First-principles data

Compound; System; Theory; Remark; Result
the reaction ZrCl4* → ZrCl3* + Cl* on Si-terminated ZrSi2(021) (axes c < a < b); -; RPBE//rev-vdW-DF2; this method puts whole depositions too far uphill; energy change of the surface reaction, each species adsorbed on its own -0.74 eV
thermal ALD of PtSi on Si-terminated PtSi(011) (axes b < a < c) from Pt(CH3)3Cp, then SiHCl3, then H2; doses: 10 Pa for 2 s then 100 Pa for 10 s then 100 Pa for 10 s, with 5 s purges; a mean-field microkinetic model on RPBE//rev-vdW-DF2 (worse than guessing on published processes); "this model missed its lab check; the model has no sink for the precursor's carbon, so any that stays limits growth; saturation is unsure, as dense layers rebuild the surface; no growth of PtSi; that may be false, as this functional puts deposition too far uphill"; "net Pt atom uptake per ALD cycle at 100 °C 0.00 atoms/nm²; net Si atom uptake per ALD cycle at 100 °C 0.00 atoms/nm²; net Pt atom uptake per ALD cycle at 200 °C 0.00 atoms/nm²; net Si atom uptake per ALD cycle at 200 °C 0.00 atoms/nm²; net Pt atom uptake per ALD cycle at 300 °C 0.00 atoms/nm²; net Si atom uptake per ALD cycle at 300 °C 0.00 atoms/nm²"
vacuum-separated HfO2 (011) slab containing 8 cation planes and constructed from the non-centrosymmetric orthorhombic structure (space group Pca2_1); polar axis ∥ c, 3 O_ads (peroxide)/37 Å² on each face; r2SCAN+rVV10; not checked against measurements; "bulk energy of the parent phase with respect to monoclinic P21/c bulk 44.8 meV per cation; vacuum level difference between the polar faces (positive minus negative) -1.24 eV"
α-cristobalite SiO2(101) with 4.9 single silanols per nm²; "O atom (in C6H19AlHfN3O2; bonded to Al and Hf) of the adsorbed product of the step Al-O-H* + Hf(NMe2)4 → Al-O-Hf(NMe2)3* + HNMe2 (earlier: AlMe3 monomer binds at O-H and loses Me as CH4, then H2O replaces the grafted group's Me with OH, releasing CH4 (twice)), coverage 0.61 per nm²"; HSE06 ΔSCF on r2SCAN+rVV10 geometries; "not checked against measurements; the product may have lower forms"; O 1s core-level shift with respect to O bound to 2 H atoms in gaseous H2O -3.93 eV
the reaction CHCHCHCHCCHC* + O* → CCHCHCHCCHC* + OH* on Ru(10-11); -; harmonic transition-state theory on r2SCAN+rVV10//rev-vdW-DF2; the same calculation in rev-vdW-DF2 missed its lab check on barriers; "common logarithm of the rate constant of the forward reaction in s⁻¹ per site, at 200 °C and unit coverages -1.0; common logarithm of the rate constant of the forward reaction in s⁻¹ per site, at 300 °C and unit coverages 1.5; common logarithm of the rate constant of the forward reaction in s⁻¹ per site, at 400 °C and unit coverages 3.2; log10 of the backward rate constant in site⁻¹ s⁻¹ at 300 °C and unit coverages -0.5"
hydroxylated monoclinic ZrO2 (-111) surface with a bridging OH density of 4.5 nm⁻²; reaction Hf(MeCp)2Me2 → Hf(MeCp)2Me* + Me* (Hf(MeCp)2Me2 = dimethylbis(methylcyclopentadienyl)hafnium), 1.33 nm² supercell; optB88-vdW//r2SCAN+rVV10; not checked against measurements; reaction energy with the products still adsorbed and the surface annealed, referenced to the separated reactants -1.41 eV
hydroxylated anatase TiO2(001) with 4.7 terminal OH/nm²; reaction O-H* + TiCl4 → O-TiCl3* + HCl (first ligand exchange), 1.28 nm² surface cell; ωB97M-V//r2SCAN+rVV10; "r2SCAN+rVV10 missed its lab check on barriers; a more strongly bound state lies off this path; other bonds change too"; "Ea from the adsorbed state 0.31 eV; overall activation energy, largest rise from any state to a later one, with desorption included 0.55 eV"
pristine Cu(111); "dichlorobis(cyclopentadienyl)hafnium adsorbed on a full inhibitor layer of acetylacetone (enol) (bound by Hacac → C5H7O2* + ½ H2; 2.7 per nm²), lateral cell area 1.48 nm², under 10 Pa of gas"; transition-state theory on optB88-vdW//r2SCAN+rVV10; "not checked against measurements; the inhibitors move aside, over an unknown barrier; with estimated vibrations"; log10 θeq of the intact molecule at 250 °C, neglecting reactions -4.7
amorphous InGaZnO4 (cooled at 270 K/ps); "Zn atom (bonded to 5 O; 3.98 Å from the defect) at interstitial H (charge -1; as H on metal; nearest metals Ga at 1.8 Å, Zn at 1.8 Å, Zn at 2.0 Å, Ga at 2.7 Å and In at 3.5 Å)"; r2SCAN; "not checked against measurements; a learned potential made the glass; usually not the lowest form at this charge; without the cell's charged background, about 0.2 eV higher per unit of positive charge; with the core hole its sign may differ"; "initial-state Zn 1s core-level shift (CLS) from the mean Zn binding energy in the defect-free film 0.01 eV; initial-state Zn 1s core-level binding energy shift relative to the same atom in the defect-free structure -0.02 eV"
gaseous GaCl2(OSiH3); name: dichloro(siloxo)gallium; ωB97M-V//ωB97X-D3(BJ); -; "O 2p contribution to the orbital from which the electron is removed in vertical ionisation 49 %; H 1s contribution to the orbital from which the electron is removed in vertical ionisation 35 %; Si 3p contribution to the orbital from which the electron is removed in vertical ionisation 8 %; Cl 3p contribution to the orbital from which the electron is removed in vertical ionisation 5 %; root-mean-square radius of the orbital emptied on vertical ionisation 1.8 Å"
5-atom Al cluster adsorbed on Si(111) whose top Si atoms each carry one CH3; lowest total energy among the structures sampled, no cluster-surface reaction; r2SCAN+rVV10; "this method missed its lab check; may include a change of the surface itself"; "−E_form per atom of the adsorbed cluster, relative to isolated adatoms (positive = stable) 1.72 eV; detachment energy of one atom to an isolated adatom 2.63 eV; per-atom energy with the bulk metal as zero 1.79 eV; binding energy per atom relative to free atoms (positive = bound) 1.95 eV; energy to split into supported clusters of 3 and 2 atoms 3.24 eV"
amorphous Ga-Zn-O with Ga:Zn = 1:5; "H atom (neighbours Ga at 1.59 Å (which has 3 O), Zn at 1.82 Å (3 O); nearest O at 2.62 and 2.88 Å) at an O vacancy holding two H (charge +1; as two H on metals; the missing O was bonded to 2 Ga and 1 Zn; nearest metals Ga at 1.7 Å, Zn at 1.8 Å, Ga at 2.9 Å, Zn at 3.5 Å and Zn at 3.5 Å)"; LAK on r2SCAN geometries; "a learned potential made the glass; this form is never the stable one in HSE06"; "¹H Fermi contact hyperfine coupling 41.2 MHz; principal value of A(¹H) with the smallest magnitude 38.4 MHz; ¹H hyperfine coupling tensor principal component (intermediate in magnitude) 39.8 MHz; ¹H HFCC (largest-magnitude principal component) 45.4 MHz"
electron-induced dipolar dissociation of gaseous HNCO into CO⁺ and NH⁻; parent molecule: isocyanic acid; B2GP-PLYP-D3(BJ)//ωB97X-D3(BJ); not checked against measurements; minimum energy thermochemically required for the reaction at 0 K 17.58 eV
H-transfer step from adsorbed CH3CH2I to the W(110) surface, CH3CH2I* → CH2CH2I* + H*; -; optB88-vdW//rev-vdW-DF2; not checked against measurements; energy change of the surface reaction, each species adsorbed on its own -0.41 eV
reaction Si(SiH3)2(OH)-SiH3 + F⁻ (Si-Si cleavage, aqueous, Si cluster model); explicit solvation by 3 further H2O, 1 mol dm⁻³ etchant, by an associative mechanism; B3LYP-D4/C-PCM; this method missed its lab check; free energy difference at 25 °C between the two points that fix the ωB97M-V barrier (upper minus lower) 88.1 kJ/mol
gas-phase ion-pair formation e⁻ + SiH2Ph → SiHPh⁺ + H⁻ + e⁻; -; CCSD(T)//ωB97X-D3(BJ); not checked against measurements; minimum energy thermochemically required for the reaction at 0 K 9.99 eV
amorphous Ga-Zn oxide (Ga:Zn = 2:1); Ga atom (bonded to 4 O at 1.83 to 1.87 Å), defect-free, quenched sample 1; LAK on r2SCAN geometries; "such values missed their lab check; a learned potential made the glass"; C_Q(⁷¹Ga) -15.6 MHz
amorphous In-Ga-O with In:Ga = 1:5; "O vacancy (charge +1; the missing O was bonded to 1 In and 2 Ga; nearest metals Ga at 1.6 Å, Ga at 1.7 Å, In at 2.6 Å, Ga at 3.3 Å and In at 3.7 Å)"; HSE06 on r2SCAN geometries; "not checked against measurements; a learned potential made the glass; this form is never the stable one in HSE06"; "standard deviation of the full EPR spectrum due to In, Ga and H hyperfine splittings 80.0 mT; standard deviation of the complete electron paramagnetic resonance line shape from hyperfine coupling to all indium, gallium and hydrogen nuclei but the single largest contributor 29.6 mT; spin PR (fraction of the ~180-atom supercell) 0.034"
a Ga dangling bond (backed by two As and one O) near the interface of Al2O3 on cation-terminated In0.5Ga0.5As(001); 0.5 Å into the In0.5Ga0.5As from interface 2, the lower cation-terminated (001) face of In0.5Ga0.5As against Al2O3, total charge +1, reaction: Ga-H → bare Ga + H in a nearby bond; HISS; "one path at one site in one model; the bonds that change differ from those named; an end point may not be fully relaxed; the products have a lower arrangement; not checked against measurements"; energy of the final state relative to the neutral passivated site alone and a hole at the valence edge of In0.5Ga0.5As 0.79 eV
OH⁻ formation from MgBr(OH) by gas-phase DEA with loss of neutral MgBr; -; ωB97M-V//ωB97X-D3(BJ); not checked against measurements; minimum energy thermochemically required for the reaction at 0 K 2.94 eV
gas-phase reaction GaMe2(NMe2) → GaMe(NMe2) + Me; -; a collision-limit estimate on ωB97M(2)//PBE0-D3(BJ); not checked against measurements; "log10(k∞,max/s⁻¹) at 200 °C -17.5; log10(k∞,max/s⁻¹) at 300 °C -11.2; log10(k∞,max/s⁻¹) at 400 °C -6.8"
gas-phase dissociative electron attachment e⁻ + Ni(EtCp)(OH) → Ni(OH) + EtCp⁻; -; ωB97M-V//ωB97X-D3(BJ); not checked against measurements; minimum energy thermochemically required for the reaction at 0 K 1.73 eV
monoclinic gallium(III) oxide; Cu-for-Ga substitution, charge -1, spin 1/2, on the Ga site with 6 O at a mean 2.00 Å, about C1 symmetry, nucleus: Cu with 6 O at 1.95 to 2.25 Å, part of the defect and with the most spin; HSE06; -; "Voronoi spin population of the atom 0.797 electrons; s-projected spin magnetization within the atom's PAW sphere 0.009 electrons; p contribution to the site's PAW-sphere spin magnetisation -0.001 electrons; atomic d spin population ρd (PAW sphere) 0.796 electrons"
pristine Mo(110); "reaction Mo(CO)6 → Mo(CO)5* + CO* at a full inhibitor layer of trimethylamine (bound by NMe3 → C3H8N* + ½ H2; 3.3 per nm²), 1.54 nm² supercell"; rev-vdW-DF2//r2SCAN+rVV10; "not checked against measurements; the top may be a constrained point on the way into the layer"; "ETS relative to the separated reactants -0.05 eV; transition-state energy difference between the inhibited and uninhibited surfaces (inhibited − uninhibited, each at its best site) 4.58 eV"
reaction in water in which HF, acting with HCl, cleaves the Si–O bond of a Si(OSiH3)2(OH)-OSiH3 cluster used to model SiO2; reactants plus 3 explicit H2O, preformed etchant complex conc. 1 M, associative mechanism; PBE0-D3(BJ)/SMD//B3LYP-D4; this method missed its lab check; "Gibbs free energy of association of the separated reactants into the reactant complex at 25 °C 20.5 kJ/mol; first transition-state Gibbs energy referenced to infinitely separated reactants (silicon–fluorine bond formation and 3 hydrogen transfers, 25 °C) 72.5 kJ/mol; relative free energy ΔG of the adduct IM1 at 25 °C (separated reactants taken as zero) 40.8 kJ/mol; relative free energy at 25 °C of the adduct formed as the second intermediate, with the sum of the isolated reactants set to zero 50.4 kJ/mol; Int3 adduct free energy vs. free reactants (25 °C) 47.7 kJ/mol; Gibbs free energy of the fourth transition state (Si-O bond cleavage) relative to the separated reactants at 25 °C 49.0 kJ/mol"
fcc-Rh(111)/melt-quenched-TaN/fcc-Rh(111) stack with a barrier of about 20 Å; the lowest in energy of 3 small samples, listed from the bottom up, close-packed rows parallel, the two leads twinned; RPBE; "the same calculation in r2SCAN missed its lab check; a learned potential made the glass"; "unrelaxed work of separation at the weakest rigid cut 2.88 J/m^2; work of separation after relaxation at the weakest rigid cleavage plane 2.68 J/m^2; rigid work of separation between the lower Rh and the TaN 4.99 J/m^2; unrelaxed separation work between the TaN and the overlying Rh 5.01 J/m^2"
dissociative (e,2e) ionization of gas-phase Hf(NH2) to NH2⁺ and neutral Hf; -; r2SCAN-D4//ωB97X-D3(BJ); "not checked against measurements; an atom's spin-orbit lowering may be too small"; minimum energy thermochemically required for the reaction at 0 K 15.43 eV
gaseous PFBr; name: bromofluorophosphorus; ωB97M-V//ωB97X-D3(BJ); not checked against measurements; "vertical ionisation energy (VIE) 8.71 eV; IE_ad 8.51 eV; vertical electron affinity EA_v 1.11 eV; electron affinity E(optimized neutral) − E(optimized anion) 1.36 eV; vertical detachment energy of the anion 1.56 eV"
fluorinated (111)-oriented slab of bixbyite Y2O3 with 3.1 × 10¹⁴ fluorine atoms per cm²; reaction Y* + 3 F* → Y vacancy + YF3(g) at a top Y atom (originally bonded to 3 O and 3 F), 1.94 nm² surface cell; HSE06-D3(BJ)//r2SCAN+rVV10; not checked against measurements; etch product desorption energy 8.54 eV
amorphous In-Ga-Zn-O (In:Ga:Zn = 1:3:2); O atom (bonded to 1 Ga and 2 Zn at 1.85 to 1.95 Å), non-defective cell, melt-quench realization 1; HSE06 on r2SCAN geometries; "such values missed their lab check; a learned potential made the glass"; nuclear quadrupole coupling constant C_Q of ¹⁷O 4.48 MHz
substitutional N at the O site in a-InGaZnO with In:Ga:Zn = 10:1:1; at an O site originally bonded to In at 2.08 Å, Zn at 2.09 Å, In at 2.11 Å, In at 2.52 Å, Fermi level at the conduction band minimum, against ½N2 and ½O2; DD-PBE0; "a learned potential made the glass; not checked against measurements, and a related check on crystals missed; a single hole may be bound too weakly; one site in one model; may include the glass's own relaxation"; formation energy in charge state 0 4.94 eV
the gas-phase ligand exchange Rh(C2H4)2(acac) + Al(CH3)3 → Rh(C2H4)2(CH3) + Al(acac)(CH3)2; acac: acetylacetonate; PW6B95-D3(BJ)//ωB97X-D3(BJ); "not checked against measurements; one step's saddle wasn't found in DFT; a far lower saddle may exist"; H(TS) − ΣH(isolated starting reactants) at 298 K for step 2 of 2 on the singlet path -81.1 kJ/mol